DFT results

With r²SCAN+rVV10, we obtain for tetragonal CdAs$_{2}$ (100)/InSe (0001) [P$\bar{6}$m2] a work of separation W$_{sep}$ of 0.25 J/m2, a shortest film–substrate distance of 2.93 Å and an interface dipole potential step ΔV of 0.35 eV.
With r²SCAN+rVV10, we obtain for Fm-3m Cu(110) on Cmc21 Ag2GeS3(100) (remark: this method failed a lab check: work of separation) a work of separation W$_{sep}$ of 1.44 J/m2.
With r²SCAN+rVV10, we obtain for Fe (110) in contact with MnP-type IrSi (011) a work of separation W$_{sep}$ of 4.06 J/m2, a work of adhesion (limited to the metal's work of cohesion) of 4.06 J/m2, an angle of contact of 65 ° and a separation between the metal and substrate slabs of 1.78 Å.
Calculations on monoclinic BeP$_{2}$ (11$\bar{1}$)/rhombohedral KLaO$_{2}$ (0001) with r²SCAN+rVV10 yield a work of separation W$_{sep}$ of 0.31 J/m2, a shortest film–substrate distance of 3.40 Å and an interface dipole potential step ΔV of 2.52 eV.
Calculations on orthorhombic Cu$_{2}$GeTe$_{3}$ (101)/rhombohedral Ge$_{4}$As$_{2}$Te$_{7}$ (0001) with r²SCAN+rVV10 (remark: this method failed a lab check: work of separation) yield a work of separation W$_{sep}$ of 0.53 J/m2.
In experiments on Au on SiC, the work of adhesion is 0.26 J/m² (1423 K, liquid metal). Calculations on Au (111) in contact with SiC (110) (zinc blende type) with r²SCAN+rVV10 (remark: this method failed its lab check) yield a work of separation W$_{sep}$ of 2.24 J/m2, a work of adhesion (limited to the metal's work of cohesion) of 2.24 J/m2 and an angle of contact of 34 °.
With r²SCAN+rVV10, we obtain for tetragonal TiAlN$_{2}$ (001) [rock salt (100)]/tetragonal TiAl (110) a work of separation W$_{sep}$ of 3.74 J/m2, a shortest film–substrate distance of 2.28 Å and a contact potential of -2.21 eV.
Calculations on tetragonal Ba$_{4}$Sb$_{2}$O (001)/trigonal Tm$_{2}$O$_{2}$S (01$\bar{1}$1) with r²SCAN+rVV10 yield a work of separation W$_{sep}$ of 0.45 J/m2, a shortest film–substrate distance of 3.01 Å and an interface dipole potential step ΔV of -0.53 eV.
Calculations on tetragonal Ir$_{3}$Si (001)/cubic Th (100) with r²SCAN+rVV10 yield a work of separation W$_{sep}$ of 5.05 J/m2, a shortest film–substrate distance of 2.78 Å and a contact potential of 1.90 eV.
With r²SCAN+rVV10, we obtain for cubic Si (100)/tetragonal NbBO$_{4}$ (110) a work of separation W$_{sep}$ of 1.45 J/m2, a shortest film–substrate distance of 1.67 Å and an interface dipole potential step ΔV of -0.67 eV.
With r²SCAN+rVV10, we obtain for cubic Co$_{2}$MnSi (111)/tetragonal WSi$_{2}$ (110) a work of separation W$_{sep}$ of 4.70 J/m2, a shortest film–substrate distance of 2.20 Å and a contact potential of -0.43 eV.
With r²SCAN+rVV10, we obtain for cubic CoGa (110)/HfO$_{2}$ (110) [Pca2$_{1}$] (remark: this method failed a lab check: work of separation) a work of separation W$_{sep}$ of 1.81 J/m2.